DFT results

1. B1 GaN: DFT-LDA crystallographic density Dx 7.61 g/cm^3, energy relative to competing phases 441 meV/atom; vs expt.: GaN (P63mc): density = 6.087 g/cm³
2. W₂Se₃S (space group #160): HSE06 hybrid DFT calculated smallest valence-to-conduction band separation at the same k-point 1.96 eV, calculated band gap including spin-orbit coupling 1.56 eV
3. Sr₁₅Mg₁₆Si₁₆ (space group #107): r2SCAN meta-GGA net magnetization 0.0 Bohr magnetons per atom
4. RhSnCl5 (space group P21), In on Sn's site: the study of a defect (r2SCAN+rVV10, against HSE06's band edges) defect formation energy at mid-gap under the most favorable growth conditions 1.33 eV
5. LiBa3LuSi2N6 (space group Cc): r2SCAN meta-GGA crystallographic density Dx 5.63 g/cm^3, energy relative to competing phases 75 meV/atom, E_coh 5.06 eV/atom
6. Bi₂Mg₆O₉ (space group #39): r2SCAN+U shear elastic modulus 63 GPa, Young's modulus 156 GPa
7. Cu₂CdSnSe₂S₂ (space group #5), Cu-site Ni (NiCu): the study of a defect (r2SCAN, against HSE06's band edges) defect formation energy at mid-gap under the most favorable growth conditions 0.45 eV
8. CaPt₂Sn (space group #63): r2SCAN meta-GGA net magnetization 0.0 Bohr magnetons per atom
9. Ba₅PbBi₆O₁₇F (space group #1): HSE06 hybrid DFT calculated band gap 0.6 eV
10. Rh₂In₂Sb (space group #11): r2SCAN meta-GGA shear elastic modulus 48 GPa, Young's modulus 127 GPa
11. Hf₂W₃Al (space group #194): r2SCAN meta-GGA net magnetization 0.0 Bohr magnetons per atom
12. tetragonal PtO: r2SCAN meta-GGA net magnetization 0.0 Bohr magnetons per atom
13. Zr2Mo3C5 (space group P-6m2), (20-21) surface: r2SCAN meta-GGA γ_surf 2.8 J/m2
14. Co₂Pt₅B₂ (space group #164): DFT-LDA (remark: the magnetic order is undecided) site magnetic moment (max.) 1.80 Bohr magnetons, μ_0M_s 0.00 T, magnitude of the spin polarization at the Fermi level 0.00 %, magnetic energy difference ΔE = E_other − EFM (lowest-energy other order) -2 meV per magnetic atom
15. Cu₇Se₄ (space group #215): DFT-LDA volume 16 Å^3/atom
16. CaY₂S₄(100) (space group #227): r2SCAN meta-GGA (remark: may be polar) γ_surf 0.8 J/m2